{"formula": "bare W(110) surface", "case": "bis(cyclopentadienyl)dimethylhafnium adsorbed on a full inhibitor layer of bis(dimethylamino)dimethylsilane (bound by SiMe2(NMe2)2 → SiC4H12N* + C2H6N*; 1.3 per nm²), less one molecule per cell,, simulation cell cross-section 1.48 nm²", "xc": "rev-vdW-DF2//r²SCAN+rVV10", "remark": "not checked against measurements", "adsorption energy for molecular (undissociated) adsorption, negative if favourable [eV]": -1.59}
{"formula": "wurtzite gallium nitride", "case": "interstitial Mo atom (Mo_i), charge-state-specific ground-state geometry", "xc": "HSE06 hybrid DFT", "remark": "not checked against measurements", "min eig(Pij), elastic dipole tensor, q = +2, EF − E_VBM = 0 (positive for expansion) [eV]": 16.0, "elastic dipole tensor, middle principal component, q = +2, EF at VBM, positive if the defect expands the lattice [eV]": 21.9, "largest elastic dipole eigenvalue at charge +2, Fermi energy at the valence-band maximum (positive if the lattice expands) [eV]": 28.1}
{"formula": "surface step C2H4* + O* → CH2CH* + OH* on the (0001) face of ruthenium", "xc": "RPBE//rev-vdW-DF2", "remark": "not checked against measurements", "reaction energy at infinite separation of the adsorbed species [eV]": 0.38}
{"formula": "NEt3 adsorbed on Si(100)-(2×1), with one OH and one H on each dimer, and every OH on the same side of the row", "case": "coverage 0.85 × 10¹⁴ cm⁻², molecular state", "xc": "RPBE-D3//r²SCAN+rVV10", "remark": "not checked against measurements", "adsorption energy (negative if bound) [eV]": -0.86}
{"formula": "hexagonal molybdenum phosphide (MoP)", "sg": "P-6m2", "case": "freestanding 3.08 nm thick membrane with (10-10) surface orientation, made, asymmetric slab of 22 atomic layers, P-terminated top surface, T = 300 K, transport along [0001], projected onto atomic spheres", "xc": "r2SCAN meta-GGA", "fraction of the ballistic conductance carried by surface states (more than 75% of their weight within 5 Å of the surface) [%]": 10}
{"formula": "Ni + Cd system (two neutral atoms in free space)", "case": "lowest electronic state found, classical scattering, repulsive part of the potential, vs. center-of-mass energy", "xc": "scalar-relativistic MP2", "remark": "not checked against measurements; less sure, as one determinant describes the pair poorly; far from CCSD(T), as second order isn't enough", "momentum transfer cross-section σmt at a collision energy of 100 eV [Å²]": 4.31, "momentum transfer cross-section σmt at a collision energy of 300 eV [Å²]": 2.69}
{"formula": "wurtzite-phase Al0.67Sc0.33N (0001) layer between two grounded B-terminated TiB2 (0001) contacts", "case": "8 cation planes thick, ordered alloy with zigzag chains of the rarer cation, AlB2-type TiB2 strained to fit the film, abrupt single-domain model, at the interface that the polarization points toward", "xc": "r²SCAN+rVV10", "remark": "not checked against measurements; the electrode is strained by up to 6.8%; an electrode reconstructed", "distance between the film's outermost cation plane and the first electrode plane [Å]": 2.22, "intralayer buckling of the electrode's 1st layer [Å]": 0.02, "Q_Bader/A of the electrode's nearer half [e/nm²]": -5.53, "average Bader charge per N atom in the film's outermost N layer [e]": -2.19, "maximum height of the film's N atoms above its outermost cation plane [Å]": -0.58}
{"formula": "O vacancy near the amorphous Al2O3/amorphous InGaZnO4 interface", "case": "2.4 Å into the amorphous InGaZnO4 from interface 1, total charge 0, reaction: the O vacancy + H2 → 2 H on its cations", "xc": "HSE06 hybrid DFT", "remark": "one path at one site in one model; the reactants have a lower arrangement; not checked against measurements", "energy of the reaction-path starting point relative to the neutral site and H2 at infinite separation [eV]": 1.11}
{"formula": "surface reaction HCl* + O* → OH* + Cl* on the Rh(211) surface", "xc": "harmonic transition-state theory on RPBE//rev-vdW-DF2", "remark": "a reactant or product has no intact minimum", "log10 of the reverse rate constant in s⁻¹ at 300 °C, per site at unit coverages": -2.4}
{"formula": "monoclinic IGZO (InGaZnO4)", "sg": "P2/m", "case": "Ga-site vacancy (V_Ga), ordered cations, spin moment of 0 μB in the -1 charge state and 1 μB in the -2 charge state, with the -1 state in a metastable geometry", "xc": "r2SCAN meta-GGA", "remark": "one charge is never the lowest (negative U); the same atoms are lower as another defect; a lower electronic state was found; less sure for a partly filled level; this method missed its lab check", "double acceptor level (-/2-) above Ev [eV]": 0.41, "double acceptor level (-/2-) below Ec [eV]": 1.38}
{"formula": "polar orthorhombic (Pca21) Hf0.5Zr0.5O2 with Mg on 3.12% of the cation sites and compensating vacancies on 1.56% of the O sites", "case": "clamped to the polar phase's (001) plane at -3% biaxial strain, in its own lowest orientation, one quasi-random Zr16Hf15MgO63 cell", "xc": "DFT-LDA", "remark": "not checked against measurements", "energy relative to the polar orthorhombic Pca2_1 film [meV per formula unit]": -61.8}
{"formula": "a bilayer of α-In2Se3-type In2S3 (fourfold side down) on α-In2Se3-type In2S3 (fourfold side up) in AcBbA BaAcB stacking", "case": "sites lettered from the bottom, anions in capitals", "xc": "HSE06 on r²SCAN+rVV10 geometries", "remark": "not checked against measurements; a layer's own planes slip at some shifts, so it may keep its form only by symmetry", "valence band edge position EV relative to E_vac above the slab (at 0.25 of the path from Γ to M) [eV]": -7.746, "projected weight of the highest-energy valence band state on layer 1 from the bottom [%]": 50, "projected weight of the highest-energy valence band state on layer 2 from the bottom [%]": 50, "E_CBM at Γ w.r.t. the vacuum above the top surface [eV]": -5.881, "fraction of the CBM probability density in layer 1 from the bottom [%]": 50, "fraction of the CBM probability density in layer 2 from the bottom [%]": 50}
{"formula": "zincblende indium arsenide", "case": "Y on the In site (Y_In), neutral point defects, number density 1·10²⁰ cm⁻³", "xc": "PBEsol (partly with r²SCAN force constants) + T-matrix and Boltzmann transport", "remark": "the same calculation in r2SCAN missed its lab check; the host's gap nearly or wholly closes in this functional", "LTC at 300 K with a 20 nm boundary MFP [W/m·K]": 2.62, "LTC at 300 K with a 100 nm boundary MFP [W/m·K]": 4.71, "LTC at 300 K with a 1000 nm boundary MFP [W/m·K]": 7.67}
{"formula": "lanthanum-doped Hf0.75Zr0.25O2 in the polar Pca2_1 phase, La on 12.5% of cation sites with compensating V_O on 3.12% of O sites", "case": "cell and ions relaxed to zero stress, single Hf21Zr7La4O62 SQS cell", "xc": "r²SCAN+rVV10", "O effective coordination number": 3.2, "mean bond distance of O to its bonded neighbours [Å]": 2.140}
{"formula": "GaMe3 adsorbed on Ge(100)-(2×1), with one Cl on each dimer atom", "case": "coverage 0.78 per nm², intact", "xc": "r²SCAN+rVV10", "remark": "at best metastable, as a reacted form is lower in r2SCAN+rVV10", "shortest non-bonded adsorbate Ga to surface Cl distance [Å]": 3.03}
{"formula": "wurtzite GaN with Lu on 16.7% of the cation sites", "case": "(0001) film at +1% biaxial strain, one quasi-random Ga40Lu8N48 cell, uniform polarization reversal through the layered hexagonal structure", "xc": "DFT (PBEsol)", "remark": "the same calculation in r2SCAN+rVV10 missed its lab check; real films switch at far lower fields", "intrinsic coercive field for forward switching, from the steepest slope of the energy path [MV/cm]": 31.3, "intrinsic coercive field from the maximum slope of the switching path, backward [MV/cm]": 31.6}
{"formula": "zincblende gallium phosphide", "case": "H–Zn defect pair (H_i–Zn_Ga), charge state 0, C_3v symmetry", "xc": "HSE06 at r²SCAN's lattice", "d(H–P) at the defect (64-atom host supercell, 1 k-point) [Å]": 1.403}
{"formula": "amorphous In-Ga-O with In:Ga = 1:2", "case": "Ga atom (with a share of the trapped electrons; neighbours O at 1.87, 1.89 and 1.93 Å; nearest metal In at 2.69 Å; 4.56 Å from the defect) at interstitial H (charge -1; as a hydroxyl; nearest metals Ga at 2.5 Å, In at 2.6 Å, Ga at 2.6 Å, In at 2.8 Å and Ga at 2.9 Å)", "xc": "LAK on r²SCAN geometries", "remark": "such values missed their lab check; a learned potential made the glass; metals trap two of the electrons, and in HSE06 such forms are almost never as stable as charge +1; includes a lasting rearrangement of the glass", "C_Q (e²qQ/h) of ⁷¹Ga [MHz]": 13.9, "EFG asymmetry parameter η": 0.74}
{"formula": "β-Si3N4(0001) surface terminated with 6.0 OH nm⁻² and 6.0 NH nm⁻²", "case": "reaction O-H* + Ru(tmm)(CO)3 → O-Ru(CO)3(tmm·H)* (Ru(tmm)(CO)3 = tricarbonyl(trimethylenemethane)ruthenium), simulation cell cross-section 1.50 nm²", "xc": "r²SCAN+rVV10", "remark": "the slab has a lower form", "transition-state Bader charge of the reacting O atom [e]": -1.54, "transition-state Bader charge of the reacting H atom [e]": 0.28, "transition-state Bader charge of the reacting Ru atom [e]": 0.96, "transition-state Bader charge of the reacting C atom [e]": -0.24}
{"formula": "gas-phase dissociative electron attachment e⁻ + Si(iPr)3 → Si(iPr)2 + iPr⁻", "xc": "B2GP-PLYP-D3(BJ)//ωB97X-D3(BJ)", "remark": "not checked against measurements", "0 K thermochemical limit for the reaction [eV]": 2.73}
{"formula": "Ge segregant at the N-terminated Cu(111)/TiN(111) coincidence interface", "case": "A = 0.66 nm² per solute, coincidence lattice of 4:3 surface meshes, azimuthal rotation 30°, TiN strained by -2.4% and -2.4%", "xc": "RPBE", "remark": "the same calculation in r2SCAN missed its lab check; an idealized interface, with no sites tried inside the TiN", "ΔW_sep per solute atom (Rice-Wang), solute on the Cu fracture surface, negative for embrittlement [eV]": -0.67}
{"formula": "cubic carbon (C)", "sg": "Fd-3m", "case": "substitutional Bi atom (Bi_C), +1 charge state, 1 × 10²⁰ defects per cm³, excluding phonon scattering by free carriers", "xc": "PBEsol (partly with r²SCAN force constants) + T-matrix and Boltzmann transport", "remark": "the same calculation in r2SCAN missed its lab check on dopants that give free carriers; from a small supercell, whose images affect the defect strongly", "average defect scattering rate of 4 THz phonons from mass contrast alone [ns⁻¹]": 50, "average defect scattering rate of 6 THz phonons from mass contrast alone [ns⁻¹]": 1300, "average defect scattering rate of 8 THz phonons from mass contrast alone [ns⁻¹]": 160, "average defect scattering rate of 12 THz phonons from mass contrast alone [ns⁻¹]": 67, "average defect scattering rate of 16 THz phonons from mass contrast alone [ns⁻¹]": 53, "average defect scattering rate of 24 THz phonons from mass contrast alone [ns⁻¹]": 80}
{"formula": "aqueous [VO(OH)3] complex", "case": "singlet tetrahedral complex", "xc": "B3LYP-D4/C-PCM with no outer waters", "length of the O–H bond to the most positive H atom [Å]": 0.973, "zero-point vibrational energy (ZPVE) [kJ/mol]": 111.6, "CN(V)": 4}
{"formula": "the second intermediate in the aqueous cleavage of the Si-Si bond of SiF-Si across the dimer of a nine-atom cage cut from Si(100) and capped with H (a cluster model of silicon) by HF", "case": "3 further explicit waters, etchant at 1 mol/L, associative path; at this point: with the bond broken and a new group on the center", "xc": "B3LYP-D4/C-PCM", "silicon–silicon separation along the bond to the leaving group [Å]": 4.315}
{"formula": "layered hexagonal (held flat) Al0.67Sc0.33N with Ca on 4.17% of the cation sites and Si on 4.17% of the cation sites", "case": "stress-free, one quasi-random Al28Sc16Si2Ca2N48 cell", "xc": "r2SCAN meta-GGA", "remark": "not checked against measurements", "lattice constant a [Å]": 3.469, "c-axis lattice constant [Å]": 4.286}
{"formula": "amorphous In-Zn-O with In:Zn = 1:1", "case": "In atom (bonded to 4 O and 1 H; to 4 O without the defect; 2.31 Å from the defect) at interstitial H (charge -1; as H on metal; nearest metals Zn at 1.6 Å, In at 2.1 Å, In at 2.3 Å, Zn at 2.6 Å and Zn at 3.1 Å)", "xc": "r2SCAN meta-GGA", "remark": "such values missed their lab check, which had only other elements; a learned potential made the glass; usually not the lowest form at this charge; includes a lasting rearrangement of the glass", "nuclear quadrupole interaction constant C_Q(¹¹⁵In) [MHz]": 225, "EFG asymmetry parameter η": 0.31}
{"formula": "the gas-phase reaction InH2F → InH2 + F", "xc": "PBE0-D3(BJ)", "remark": "not checked against measurements", "enthalpy of bond dissociation at 298 K [kJ/mol]": 483.0, "reaction entropy at a temperature of 298 K and a pressure of 1 bar [J/(mol K)]": 128}
{"formula": "amorphous In-Zn-O with In:Zn = 5:1", "case": "O atom (bonded to 4 In; 2.89 Å from the defect) at interstitial H (charge +1; as a hydroxyl; nearest metals In at 2.4 Å, In at 2.5 Å, In at 2.6 Å, In at 2.8 Å and In at 3.3 Å)", "xc": "r2SCAN meta-GGA", "remark": "not checked against measurements; a learned potential made the glass; without the cell's charged background, about 0.2 eV higher per unit of positive charge; with the core hole its sign may differ", "initial-state contribution to the O 1s binding energy shift from the average over O atoms in the defect-free film [eV]": 0.57, "initial-state contribution to the O 1s binding energy shift, referenced to the same atom with no defect present [eV]": -0.06}
{"formula": "amorphous Cu50Zr50 with one Cu atom replaced by Mo", "case": "average over sites", "xc": "r2SCAN meta-GGA", "remark": "a learned potential made the glass", "net atomic charge of Mo from Bader analysis [e]": -1.54, "Bader volume of Mo [Å³]": 23.8, "on-site magnetic moment of Mo [Bohr magnetons]": 0.0, "nearest-neighbour distance from Mo [Å]": 2.56}
{"formula": "clean Si0.75Ge0.25(001)-(2×1)", "case": "reaction SiH3CH3(g) → SiH2CH3* + H* (dissociative adsorption) at the two atoms of one dimer (bare Si and bare Si), periodic surface cell, 2.41 nm²", "xc": "transition-state theory on rev-vdW-DF2//r²SCAN+rVV10", "remark": "r2SCAN+rVV10 missed its lab check on barriers; one random arrangement of the alloy", "log10 k (s⁻¹) for barrier crossing from the adsorbed state, 800 °C": 10.2, "log10 k (s⁻¹) for barrier crossing from the adsorbed state, 1000 °C": 10.6}
{"formula": "Na + Br system (two neutral atoms in free space)", "case": "lowest state found, head-on (180° c.m. scattering), c.m. energies", "xc": "scalar-relativistic r²SCAN", "remark": "not checked against measurements", "minimum approach distance at an energy of 1 eV [Å]": 1.750, "minimum approach distance at an energy of 3 eV [Å]": 1.665, "minimum approach distance at an energy of 10 eV [Å]": 1.474, "minimum approach distance at an energy of 30 eV [Å]": 1.201, "minimum approach distance at an energy of 100 eV [Å]": 0.902, "minimum approach distance at an energy of 300 eV [Å]": 0.682}
{"formula": "a Si dangling bond (backed by one Ge, one O and one Si) with added O near the interface of HfO2/SiO2 on Si0.75Ge0.25(001) strained to Si", "case": "0.6 Å into the Si0.75Ge0.25 from interface 1, the upper (001) face of Si0.75Ge0.25 against SiO2", "xc": "HSE06 hybrid DFT", "remark": "one site in one model; a lower structure may be missing; the passivant also bonds to other atoms; the defect moves or rebonds away from this site; this method missed its lab check", "ε(+1/-1) − E_VBM, Si0.75Ge0.25 [eV]": 0.35}